DFT results

formula, symmetry, system, theory, result
Bi2SiO5, Cmc21, +3.6% shear strain between [001] and [100], PBE, strain energy 2.395 meV per atom; σ_shear 1.428 GPa
Al₄P₃As, Cm, "+3.6% biaxial strain in (001), no Poisson relaxation", PBE, strain energy 29.76 meV per atom; mean biaxial stress (tension positive) 5.770 GPa
TiNbRu4Al2, R-3m, -1% biaxial strain in the (0001) plane, PET-OMat-S (machine-learned potential), strain energy 3.344 meV per atom; mean biaxial stress (tension positive) -3.722 GPa
KLiTe, P4/nmm, +1.5% biaxial strain in the (001) plane, LDA, strain energy 1.258 meV per atom; mean biaxial stress (tension positive) 0.602 GPa